DFT results

Formula, Space group, System, Theory, Average isotropic surface stress (positive = tensile) [N/m]
AlTa3N4, Pm-3m, "(111) surface, ending in AlTa3 over 4 N and, on the other side, ending in 4 N over AlTa3", DFT (r2SCAN), 0.8
cubic Ta₈CN₇(311) slab, #225, "terminated by half a layer of Ta over 4 N, 4 Ta and CN₃ and, on the other side, terminated by half a layer of Ta over CN₃, 4 Ta and 4 N", DFT (r2SCAN), 2.5
MgRu2O8, P1, "(001) surface, ending in O over O and Ru", r²SCAN+rVV10, 0.0
hexagonal SnCuEr(11-21) slab, #194, terminated by half a layer of CuSn over Er, DFT (r2SCAN), 1.3
tetragonal MoTiN₂(001) slab, #123, "terminated by TiN over MoN and, on the other side, terminated by MoN over TiN", DFT (r2SCAN), 6.8
cubic perovskite CsYbF3, Pm-3m, "(111) surface, ending in Yb over CsF3 and, on the other side, ending in CsF3 over Yb", DFT (r2SCAN), 0.5
Ca2NiRuO6, C2/m, "(001) surface, ending in Ni over O and, on the other side, ending in O over Ca", DFT (r2SCAN), -1.4
monoclinic ZnSbN(001) slab, #8, "terminated by Sb over Zn, Zn, Sb and N and, on the other side, terminated by N over N and Sb", r²SCAN+rVV10, 0.0
rhombohedral ordered GeTe₀.₅Se₀.₅(0001) slab, #166, "terminated by half a layer of Ge over Se and, on the other side, terminated by half a layer of Ge over Te", DFT (r2SCAN), -0.1
NiTeF2, P2/c, "(100) surface, ending in F over Ni and, on the other side, ending in Te over F", r²SCAN+rVV10, 0.1
cubic Cu₃AsO₄(110) slab, #215, "terminated by O over 2 Cu and, on the other side, terminated by CuAsO₂ over O", DFT (r2SCAN), 1.8
Lu2Ta2O7, Fd-3m, "(111) surface, ending in 3 O over LuTa3 and, on the other side, ending in 3 O over O", DFT (r2SCAN), 3.0
monoclinic Sc₅SiO₅(20-1) slab, #12, "terminated by Sc₂O₃ over Sc and, on the other side, terminated by Sc over O", DFT (r2SCAN), 2.9
cubic Ta₃TiN₄(111) slab, #221, terminated by half a layer of N over TiTa₃, DFT (r2SCAN), 1.9